Calculated properties

1. CuCNS in P63mc, Ge substituting for S, 1 in 8: PBEsol (remark: doubtful) net spin moment of the cell 0.249 μB, largest spin moment on one atom 0.025 μB
2. Sr₅Cu₂O₈ in I4/mmm, #139, neutral Nᵢ, 45-atom cell: vdW-DF-cx (remark: doubtful) net spin moment of the cell 0.001 μB, largest spin moment on one atom 0.000 μB
3. Cs₃HSe₂O₈ phase III, P_O (site 2 of 3), 12.5% P: WC net spin moment of the cell 1 μB, largest spin moment on one atom 0.741 μB
4. Hf₄S₂Se₅Te in Pm, #6, neutral V_Te, 48-atom cell: rMS-RPBEl (remark: doubtful) net spin moment of the cell 0.359 μB, largest spin moment on one atom 0.061 μB
5. H4NI in P4/nmm, neutral I vacancy, 48-atom cell: PBEsol+D3(BJ) net spin moment of the cell 0.926 μB, largest spin moment on one atom 0.014 μB
6. CuFeBr₂I₂ in P1, #1, Se_I (site 1 of 2), 1 in 8: PBEsol net spin moment of the cell 1 μB, largest spin moment on one atom 3.466 μB
7. Sr₃Al₂P₄ in C2/c, #15, Ti_Al, 25% Ti: PBEsol net spin moment of the cell 0.950 μB, largest spin moment on one atom 0.417 μB
8. α-UO3 in P-3m1, Cl substituting for O (2-fold site), 1 in 27: revM11 net spin moment of the cell 1 μB, largest spin moment on one atom 1.016 μB
9. SiO2 in C2/m, H substituting for O (site 4 of 8), 1 in 24: r2SCAN+D3(BJ)-ATM net spin moment of the cell 1 μB, largest spin moment on one atom 0.069 μB
10. MgZrNb₂O₈ in P2, #3, Y_Zr, 1 in 4: r²SCAN net spin moment of the cell 1 μB, largest spin moment on one atom 0.203 μB
11. VIn₇Se₈ in Pm, #6, middle pair: r2SCAN+D3(BJ)-ATM net spin moment of the cell 4 μB, largest spin moment on one atom 2.030 μB, interaction energy of the pair (negative for attraction) 0.068 eV
12. NaTl₃Cu₄Te₂O₁₂ in C2/m, #12, Sb_Cu, 1 in 8: r²SCAN (remark: not the ground state) net spin moment of the cell 6 μB, largest spin moment on one atom 0.619 μB
13. CuPS₃ in P4₂/mnm, #136, Pt_Cu, 12.5% Pt: r2SCAN+D3(BJ)-ATM net spin moment of the cell 1 μB, largest spin moment on one atom 0.341 μB
14. MgCN₂ in R3̄m, #166, Mo_Mg, 1 in 13: r²SCAN net spin moment of the cell 2 μB
15. Rb2PdP2 in Cmcm, neutral P-on-Pd antisite, 30-atom cell: PBEsol (remark: doubtful: the moment doesn't fit the electron count, so bands are partly filled on this k-mesh) net spin moment of the cell 0.831 μB, largest spin moment on one atom 0.142 μB
16. chalcopyrite CuAlSe₂, Ti_Cu, 1 in 10: PBEsol (remark: doubtful: the moment doesn't fit the electron count, so bands are partly filled on this k-mesh) net spin moment of the cell 2.75 μB, largest spin moment on one atom 1.584 μB
17. Hf₄O in R3̄, #148, neutral V_Hf (14-fold site), 30-atom cell: PBEsol (remark: doubtful) net spin moment of the cell 0.215 μB, largest spin moment on one atom 0.019 μB
18. RbCrCl3 in C2/c, neutral H interstitial, 40-atom cell: PBEsol (remark: not the ground state) net spin moment of the cell 31 μB, largest spin moment on one atom 3.469 μB
19. antifluorite Na2Se in Fm-3m, As substituting for Se, 1 in 8: SCAN net spin moment of the cell 1 μB, largest spin moment on one atom 0.272 μB
20. ScCd₃InO₆ in R3m, #160, Na_Cd (site 2 of 3), 1 in 12: r²SCAN (remark: doubtful: the moment doesn't fit the electron count, so bands are partly filled on this k-mesh) net spin moment of the cell 0.778 μB, largest spin moment on one atom 0.189 μB
21. Bi₂SO₆ in C2/c, #15, H_O (site 1 of 3), 2.78% H: MGGAC net spin moment of the cell 1.011 μB, largest spin moment on one atom 0.446 μB
22. MgCuVO₄ in Cmcm, #63, Ti_V, 1 in 6: PBEsol net spin moment of the cell 1 μB, largest spin moment on one atom 0.181 μB
23. BaNi₂As₂O₈ in R3̄, #148, Al_Ni, 1 in 8: r²SCAN net spin moment of the cell 13.07 μB, largest spin moment on one atom 1.618 μB
24. PbTi₃O₇ in P2₁/m, #11, Sb_Ti (site 3 of 3), 1 in 12: PBEsol (remark: doubtful) net spin moment of the cell 0.331 μB, largest spin moment on one atom 0.037 μB